Measurements on Mo (Im-3m) find a shear modulus of 125 GPa (polycrystal, 293 K), a Young's modulus of 320 GPa (bcc), a C11 of 460 GPa (bcc) and a C12 of 176 GPa (bcc).
Q: What does PBEsol give for Mo (Im-3m)?
A: The density of states within about 0.2 eV of the Fermi level is 0.621 states/eV per atom, the mean Fermi velocity is 7.984 10⁵ m/s, the shear modulus (Hill average) is 124.9 GPa, the Young's modulus (Hill average) is 326.3 GPa, the elastic constant C11 is 494.4 GPa and the elastic constant C12 is 174.4 GPa.

Q: What does r²SCAN+D3(BJ) give for monoclinic WPtTe4 (No. 8) (at 3 GPa)?
A: The density of states within about 0.2 eV of the Fermi level is 0.312 states/eV per atom.

Task: estimate the LDA result for Ti3MoN2 (Imm2) (-1.5% uniaxial strain along [010]).
Answer: density of states within about 0.2 eV of the Fermi level 0.655 states/eV per atom, energy relative to the unstrained cell 2.870 meV/atom and uniaxial stress, positive in tension -5.261 GPa

Task: estimate the LDA result for rhombohedral CoAg2Al (No. 166).
Answer: density of states within about 0.2 eV of the Fermi level 0.829 states/eV per atom, mean Fermi velocity 3.191 10⁵ m/s, spin polarisation near the Fermi level -60.74 % and largest spin moment on one atom 1.690 μB

Task: estimate the PBEsol result for rutile-type palladium difluoride (remark: doubtful: the cells may be in different spin or electronic states, so their differences needn't come from the stated change).
Answer: density of states within about 0.2 eV of the Fermi level 0.767 states/eV per atom

In the lab, unstrained ZrN (NaCl type, Fm-3m) shows a shear modulus of 159 GPa. In the lab, unstrained ZrN (cubic, Fm-3m) shows a Young's modulus of 500 GPa.
Task: estimate the r2SCAN result for ZrN (Fm-3m) (on the lattice of TiN).
Answer: density of states within about 0.2 eV of the Fermi level 0.249 states/eV per atom, mean Fermi velocity 12.57 10⁵ m/s, shear modulus (Hill average) 254.6 GPa, Young's modulus (Hill average) 675.6 GPa, elastic constant C11 1449 GPa and elastic constant C12 249.4 GPa

Q: What does LDA give for monoclinic Pb2Ge2Se3Te3 (No. 8) (+3% biaxial strain in the (001) plane, other dimensions held)?
A: The density of states within about 0.2 eV of the Fermi level is 0.556 states/eV per atom, the energy relative to the unstrained cell is 15.74 meV/atom and the mean in-plane stress, positive in tension is 2.841 GPa.

Q: What does r2SCAN give for orthorhombic Cu6SnPb (No. 25)?
A: The density of states within about 0.2 eV of the Fermi level is 0.259 states/eV per atom.